Calculated properties

compound; system; theory; remark; quadrupole coupling C_Q of ⁷¹Ga [MHz]; field-gradient asymmetry η
low-density amorphous structure of InGaZnO4 at 4.75 grams per cubic centimetre; "Ga atom (with a share of the trapped electrons; neighbours O at 1.88, 1.89 and 2.04 Å; nearest metal Zn at 2.87 Å; 1.6 Å from the defect) at an O vacancy (charge 0; the missing O was bonded to 1 In, 2 Ga and 1 Zn; nearest metals Ga at 1.6 Å, In at 2.1 Å, Ga at 2.2 Å, Zn at 2.5 Å and Ga at 2.9 Å)"; LAK on r2SCAN geometries; "such values missed their lab check; a learned potential made the glass; the sign means little, as η is near 1"; -23.9; 0.99